Ca6Au5Sn (Immm, orthorhombic) | r2SCAN meta-GGA | reflectance at a wavelength of 450 nm: 30 % | reflectance at a wavelength of 550 nm: 65 % | reflectance at a wavelength of 633 nm: 76 % | reflectance at a wavelength of 650 nm: 77 %
LaCu3Au2 (P6/mmm) | r2SCAN meta-GGA | reflectance at a wavelength of 450 nm: 48 % | reflectance at a wavelength of 550 nm: 51 % | reflectance at a wavelength of 633 nm: 55 % | reflectance at a wavelength of 650 nm: 58 %
Sc3NiRh (P21/m, monoclinic) | r2SCAN meta-GGA | reflectance at a wavelength of 450 nm: 45 % | reflectance at a wavelength of 550 nm: 52 % | reflectance at a wavelength of 633 nm: 54 % | reflectance at a wavelength of 650 nm: 54 %
Ce4FeBi2 (I4/mmm) | r²SCAN+rVV10 | reflectance at a wavelength of 450 nm: 47 % | reflectance at a wavelength of 550 nm: 46 % | reflectance at a wavelength of 633 nm: 43 % | reflectance at a wavelength of 650 nm: 43 %